Simulation summary

In the lab, Pt3Si (phase not stated) shows a formation enthalpy of -211 kJ/mol (298 K).
Q: What does DFT (PBEsol) give for Pt3Si (Pm-3m)?
A: The formation energy per atom is -0.37 eV per atom.

Task: estimate the optB88-vdW result for Ga2GeTe (I-42d, tetragonal) (remark: doubtful: it includes the strain energy of another functional's geometry).
Answer: formation energy per atom -0.19 eV per atom

Task: estimate the BLYP result for Sn3Ge4S3Se4 (R3m) (remark: doubtful: it relaxed to a cell whose proportions differ from the given one's by over 8%).
Answer: formation energy per atom -0.39 eV per atom

Q: What does HSE06 hybrid DFT give for zirconium ruthenium silicide (Zr2Ru3Si) (R-3m, rhombohedral) (remark: doubtful: it includes the strain energy of another functional's geometry)?
A: The formation energy per atom is -0.70 eV per atom.

Task: estimate the r2SCAN meta-GGA result for the W-Al-Rh compound W2AlRh (Pmm2, orthorhombic).
Answer: formation energy per atom -0.07 eV per atom

Task: estimate the r2SCAN+rVV10 result for iridium silicide (IrSi2) (I4/mcm, tetragonal).
Answer: formation energy per atom -0.34 eV per atom

Q: What does MACE-MPA-0 (machine-learned potential) give for the Ir-Pd-Cu compound IrPd3Cu4 (P4/mmm, tetragonal)?
A: The formation energy per atom is -0.01 eV per atom.

Q: What does r2SCAN meta-GGA give for the La-Ru-Pt compound La2Ru3Pt (R-3m, rhombohedral)?
A: The formation energy per atom is -0.44 eV per atom.

Task: estimate the SevenNet-l3i5 (machine-learned potential) result for strontium gold antimonide (SrAuSb) (P-6m2, hexagonal).
Answer: formation energy per atom -0.87 eV per atom

Task: estimate the DFT (PBEsol) result for BiZn3Ca3As2H3 (R3, rhombohedral).
Answer: formation energy per atom -0.59 eV per atom

Measurements on La2O3 (hexagonal, P-3m1) find a formation enthalpy of -428.7 kcal/mol (298.15 K).
Task: estimate the r2SCAN meta-GGA result for La2O3 (Pbcn).
Answer: formation energy per atom -3.63 eV per atom

Q: What does r2SCAN meta-GGA give for the Zr-Ir-Fe-Co compound Zr3Ir6FeCo2 (C2/m, monoclinic) (remark: not the ground state; doubtful: it relaxed to a cell whose proportions differ from the given one's by over 8%)?
A: The formation energy per atom is -0.57 eV per atom.

Q: What does BLYP give for the V-Au compound VAu3 (I4/mmm, tetragonal) (remark: not the ground state)?
A: The formation energy per atom is 0.02 eV per atom.

Q: What does DFT (PBEsol) give for calcium cadmium tungsten oxide (Ca2CdWO6) (R3, rhombohedral)?
A: The formation energy per atom is -2.45 eV per atom.

Q: What does SevenNet-0 (machine-learned potential) give for magnesium lutetium tin oxide (MgLu2SnO6) (R-3, rhombohedral)?
A: The formation energy per atom is -2.83 eV per atom.

Q: What does optPBE-vdW give for Nb4Si3GeSe4 (I-42m, tetragonal)?
A: The formation energy per atom is -0.58 eV per atom.